DFT results

Task: estimate the HSE06 hybrid DFT result for a vacant N site complexed with a vacant Si site in sinoite (Si₂N₂O) (remark: v_N–v_Si can rearrange into a lower defect; v_N(0) can rearrange into a lower defect; v_N can rearrange into a lower defect; v_Si can rearrange into a lower defect).
Answer: binding energy of the complex for neutral defects (energy cost of separating the pair) 4.80 eV

Q: What does HSE06 hybrid DFT give for interstitial H next to interstitial H in InGaZnO4 in P2/m (an ordered alloy)?
A: The binding energy of the complex for Hᵢ¹⁺ + Hᵢ¹⁺ -> (Hᵢ–Hᵢ)²⁺ (energy cost of separating the pair) is -0.26 eV.

Q: What does HSE06 hybrid DFT give for an Y atom occupying a Ca lattice site complexed with a vacant F site in alpha-CaF₂?
A: The binding energy of the complex for Y_Ca¹⁺ + Va_F¹⁺ -> (Y_Ca–Va_F)²⁺ (energy cost of separating the pair) is -0.62 eV, the binding energy of the complex for Y_Ca¹⁺ + Va_F⁰ -> (Y_Ca–Va_F)¹⁺ (energy cost of separating the pair) is 0.05 eV, the binding energy of the complex for Y_Ca¹⁺ + Va_F¹⁻ -> (Y_Ca–Va_F)⁰ (energy cost of separating the pair) is 0.94 eV and the binding energy of the complex for Y_Ca⁰ + Va_F¹⁻ -> (Y_Ca–Va_F)¹⁻ (energy cost of separating the pair) is 0.68 eV.

Q: What does HSE06 hybrid DFT give for a Hf atom occupying a Zr lattice site complexed with a N atom occupying an O lattice site in monoclinic ZrO₂ in P2₁/c, #14 (remark: Hf_Zr–N_O(+5) may not be converged)?
A: The binding energy of the complex for Fermi level at the host's own trapped hole's level (energy cost of separating the pair) is 0.02 eV.

Q: What does HSE06 hybrid DFT give for a F atom occupying an O lattice site complexed with a native O interstitial in ordered Hf₀.₅Zr₀.₅O₂ in Pc, #7 (an ordered alloy) (remark: the host may rearrange around F_O–O_i(-3))?
A: The binding energy of the complex for F_O¹⁻ + Oᵢ²⁻ -> (F_O–Oᵢ)³⁻ (energy cost of separating the pair) is 1.08 eV.

Q: What does PBE0 give for a F atom occupying an O lattice site complexed with a native O interstitial in monoclinic Ga₂O₃ (remark: the host may rearrange around F_O–O_i(+2))?
A: The binding energy of the complex for F_O¹⁺ + Oᵢ¹⁺ -> (F_O–Oᵢ)²⁺ (energy cost of separating the pair) is -0.18 eV.

Task: estimate the HSE06 hybrid DFT result for a Mg atom occupying a Si lattice site complexed with a H interstitial defect in low quartz (SiO₂).
Answer: binding energy of the complex for Mg_Si¹⁻ + Hᵢ¹⁺ -> (Mg_Si–Hᵢ)⁰ (energy cost of separating the pair) 2.41 eV and binding energy of the complex for Mg_Si²⁻ + Hᵢ¹⁺ -> (Mg_Si–Hᵢ)¹⁻ (energy cost of separating the pair) 3.50 eV

Q: What does HSE06 hybrid DFT give for a Ga atom occupying a Si lattice site complexed with a Sc atom occupying a Si lattice site in 4H-SiC in P6₃mc, #186?
A: The binding energy of the complex for Fermi energy at the valence band edge (energy cost of separating the pair) is 0.37 eV, the binding energy of the complex for Fermi energy at mid-gap (energy cost of separating the pair) is -0.48 eV, the binding energy of the complex for Fermi energy at the conduction band edge (energy cost of separating the pair) is -0.48 eV and the binding energy of the complex for neutral defects (energy cost of separating the pair) is 0.37 eV.

Task: estimate the HSE06 hybrid DFT result for B on a lattice site complexed with B on a lattice site in diamond cubic Si in Fd-3m, #227.
Answer: binding energy of the complex for B_Si¹⁻ + B_Si¹⁻ + 2 h⁺ -> (B_Si–B_Si)⁰ (energy cost of separating the pair) -0.51 eV and binding energy of the complex for B_Si¹⁻ + B_Si¹⁻ -> (B_Si–B_Si)²⁻ (energy cost of separating the pair) -1.06 eV

Task: estimate the HSE06 hybrid DFT result for a Mn atom occupying a Ga lattice site complexed with a F interstitial defect in wurtzite GaN in P6₃mc, #186 (remark: Mn_Ga–F_i can rearrange into a lower defect; F_i can rearrange into a lower defect).
Answer: binding energy of the complex for Fermi energy at the valence band edge (energy cost of separating the pair) 0.07 eV, binding energy of the complex for Fermi energy at mid-gap (energy cost of separating the pair) 1.12 eV, binding energy of the complex for Fermi energy at the conduction band edge (energy cost of separating the pair) -0.26 eV and binding energy of the complex for neutral defects (energy cost of separating the pair) 1.53 eV

Q: What does PBE0 give for a P atom occupying a Si lattice site complexed with a vacant Hf site in hafnon (HfSiO₄) (remark: the host may rearrange around P_Si–v_Hf(+1); P_Si–v_Hf can rearrange into a lower defect)?
A: The binding energy of the complex for P_Si¹⁺ + Va_Hf⁰ -> (P_Si–Va_Hf)¹⁺ (energy cost of separating the pair) is 0.56 eV.

Task: estimate the r2SCAN meta-GGA result for a Hf atom occupying a La lattice site complexed with a H interstitial defect in A-type La₂O₃.
Answer: binding energy of the complex for Hf_La¹⁺ + Hᵢ¹⁺ -> (Hf_La–Hᵢ)²⁺ (energy cost of separating the pair) 0.46 eV and binding energy of the complex for Hf_La¹⁺ + Hᵢ¹⁻ -> (Hf_La–Hᵢ)⁰ (energy cost of separating the pair) 0.37 eV

Q: What does HSE06 hybrid DFT give for a Mg atom occupying an In lattice site complexed with a Sn atom occupying an In lattice site in zincblende InP?
A: The binding energy of the complex for Fermi energy at the valence band edge (energy cost of separating the pair) is 0.30 eV, the binding energy of the complex for Fermi energy at mid-gap (energy cost of separating the pair) is 0.30 eV, the binding energy of the complex for Fermi energy at the conduction band edge (energy cost of separating the pair) is 0.30 eV and the binding energy of the complex for neutral defects (energy cost of separating the pair) is 1.65 eV.

Task: estimate the HSE06 hybrid DFT result for an In atom occupying a Sn lattice site complexed with an In atom occupying a Sn lattice site in α-SnO in P4/nmm, #129.
Answer: binding energy of the complex for Fermi energy at the valence band edge (energy cost of separating the pair) 0.63 eV, binding energy of the complex for Fermi energy at mid-gap (energy cost of separating the pair) 0.01 eV, binding energy of the complex for Fermi energy at the conduction band edge (energy cost of separating the pair) -0.17 eV and binding energy of the complex for neutral defects (energy cost of separating the pair) 0.63 eV

Q: What does HSE06 hybrid DFT give for Ca on Hf's site next to Y on Hf's site in monoclinic HfO2 in P21/c?
A: The binding energy of the complex for Fermi energy at mid-gap (energy cost of separating the pair) is -0.38 eV and the binding energy of the complex for Fermi energy at the conduction band edge (energy cost of separating the pair) is -0.38 eV.

Q: What does HSE06 hybrid DFT give for C on As's site next to Si on Ga's site in CuAu-I ordered InGaAs2 in P-4m2 (an ordered alloy) (remark: C_As–Si_Ga(0) can rearrange into a lower defect)?
A: The binding energy of the complex for C_As¹⁻ + Si_Ga¹⁺ -> (C_As–Si_Ga)⁰ (energy cost of separating the pair) is 0.51 eV.

Q: What does HSE06 hybrid DFT give for Ga on As's site next to O on As's site in zinc-blende GaAs in F-43m?
A: The binding energy of the complex for Ga_As⁰ + O_As¹⁺ -> (Ga_As–O_As)¹⁺ (energy cost of separating the pair) is 0.48 eV, the binding energy of the complex for Ga_As¹⁻ + O_As¹⁺ -> (Ga_As–O_As)⁰ (energy cost of separating the pair) is 0.62 eV and the binding energy of the complex for Ga_As²⁻ + O_As¹⁺ -> (Ga_As–O_As)¹⁻ (energy cost of separating the pair) is 0.85 eV.

Task: estimate the HSE06 hybrid DFT result for Ag on Cd's site next to In on Cd's site in zinc-blende CdTe in F-43m.
Answer: binding energy of the complex for Fermi energy at the valence band edge (energy cost of separating the pair) 0.16 eV, binding energy of the complex for Fermi energy at mid-gap (energy cost of separating the pair) 0.32 eV, binding energy of the complex for Fermi energy at the conduction band edge (energy cost of separating the pair) 0.32 eV and binding energy of the complex for neutral defects (energy cost of separating the pair) 1.68 eV

Task: estimate the PBE0 result for Hf on Al's site next to a vacancy of Al in rhombohedral LaAlO3 in R-3c (remark: the host may rearrange around Hf_Al–v_Al(+2); the host may rearrange around v_Al(+1)).
Answer: binding energy of the complex for Hf_Al¹⁺ + Va_Al¹⁺ -> (Hf_Al–Va_Al)²⁺ (energy cost of separating the pair) -0.02 eV

Q: What does HSE06 hybrid DFT give for a Cl atom occupying an O lattice site complexed with a N atom occupying an O lattice site in sapphire (Al₂O₃) (remark: Cl_O–N_O(+4) may not be converged; the host may rearrange around Cl_O–N_O(+4); N_O(+4) may not be converged)?
A: The binding energy of the complex for Fermi energy at the valence band edge (energy cost of separating the pair) is -0.65 eV.

Task: estimate the HSE06 hybrid DFT result for N on O's site next to a vacancy of O in rutile SnO2 in P42/mnm.
Answer: binding energy of the complex for Fermi energy at mid-gap (energy cost of separating the pair) 0.40 eV, binding energy of the complex for Fermi energy at the conduction band edge (energy cost of separating the pair) 0.65 eV and binding energy of the complex for neutral defects (energy cost of separating the pair) 1.01 eV

Task: estimate the HSE06 hybrid DFT result for a C atom occupying a B lattice site complexed with a H interstitial defect in h-BN in P6₃/mmc, #194.
Answer: binding energy of the complex for C_B¹⁺ + Hᵢ¹⁺ -> (C_B–Hᵢ)²⁺ (energy cost of separating the pair) -0.81 eV and binding energy of the complex for C_B¹⁺ + Hᵢ¹⁻ -> (C_B–Hᵢ)⁰ (energy cost of separating the pair) 2.63 eV

Task: estimate the r2SCAN meta-GGA result for a B atom occupying a Si lattice site complexed with a Ti atom occupying a Si lattice site in β-Si₃N₄.
Answer: binding energy of the complex for B_Si⁰ + Ti_Si⁰ -> (B_Si–Ti_Si)⁰ (energy cost of separating the pair) 0.20 eV, binding energy of the complex for B_Si¹⁻ + Ti_Si⁰ -> (B_Si–Ti_Si)¹⁻ (energy cost of separating the pair) 0.22 eV and binding energy of the complex for B_Si¹⁻ + Ti_Si¹⁻ -> (B_Si–Ti_Si)²⁻ (energy cost of separating the pair) -0.25 eV

Q: What does HSE06 hybrid DFT give for N on Ge's site next to Si on Ge's site in diamond-cubic Ge in Fd-3m?
A: The binding energy of the complex for Fermi energy at the valence band edge (energy cost of separating the pair) is 0.11 eV, the binding energy of the complex for Fermi energy at mid-gap (energy cost of separating the pair) is 0.40 eV, the binding energy of the complex for Fermi energy at the conduction band edge (energy cost of separating the pair) is 0.40 eV and the binding energy of the complex for neutral defects (energy cost of separating the pair) is 0.33 eV.